With r2SCAN meta-GGA, we obtain for SrMgAu11 [C2/m] a states at Fermi level with spin-orbit coupling of 0.25 per eV per atom.
Calculations on ordered Mg0.5Cd0.5Po [R3m] with r²SCAN+rVV10 yield an energy above hull of 4 meV/atom, a cohesive energy of 2.52 eV/atom, a density of 6.22 g/cm³ and a formation energy with spin-orbit coupling of -0.417 eV/atom.
With r²SCAN+rVV10, we obtain for La1 S1 Se1 Sr1 [R3m] a shear modulus of 37.5 GPa, a Young's modulus of 94.2 GPa, a Poisson ratio of 0.26, a density of 5.10 g/cm³, a hydrostatic bulk modulus of 64.5 GPa and a universal anisotropy index of 1.5.
Calculations on Br1 C2 N2 Ni1 Rb1 [I4/mmm] with r2SCAN meta-GGA yield a formation energy of -0.40 eV/atom.
With r²SCAN shifted to the HSE06 gap + spin-orbit coupling, we obtain for ordered CsPbBr0.5Cl2.5 [Amm2] a refractive index at long wavelengths of 1.99, an electronic permittivity of 3.96, a refractive index at 589 nm of 2.14, a birefringence at long wavelengths of 0.075, a birefringence at 589 nm of 0.131 and an onset of direct absorption at 1 per μm of 1.87 eV.
With r²SCAN+rVV10, we obtain for Eu1 I6 Zr1 [C2/c] a mean Bader charge (Eu) of 1.52 e, a mean Bader charge (Zr) of 2.01 e and a mean Bader charge (I) of -0.59 e.
Calculations on Cd1 Cs1 F6 Sc1 [Imma] with r2SCAN meta-GGA yield a volume of 18.6 Å³/atom.
In the lab, As4S4 (realgar, P21/c) shows a refractive index of 2.684 (at 589 nm, biaxial crystal) and a size of the birefringence of 0.166 (at 589 nm). Calculations on As4S4 (arsenic monosulfide) [C2/c] with r²SCAN+rVV10 shifted to the HSE06 gap yield a refractive index at long wavelengths of 2.65, an electronic permittivity of 7.04, a refractive index at 589 nm of 2.90, a birefringence at long wavelengths of 0.043, a birefringence at 589 nm of 0.064 and an onset of direct absorption at 1 per μm of 2.60 eV.
Calculations on AgCuS [Pnma] with r2SCAN meta-GGA yield a field gradient Vzz (S) of 3.98 ×10²¹ V/m², a field gradient's asymmetry (S) of 0.64, a quadrupole coupling size (S) of 6.67 MHz and a highest NQR line (S) of 3.56 MHz.
With r²SCAN+rVV10, we obtain for Ba1 Bi2 Pd1 Pt1 [P21/m] an interband ε2 (3 eV) of 9.8 and an interband ε2 (5 eV) of 7.5.
With r²SCAN+rVV10, we obtain for As2 La3 S1 [Immm] a states at the Fermi level of 0.30 per eV per atom.
Calculations on Nb2 S1 [C2/m] with r2SCAN meta-GGA yield an absorption of a small sphere in water (400 to 700 nm) of 14 μm²/μm³ and an absorption of a small sphere in water (700 to 1350 nm) of 4.4 μm²/μm³.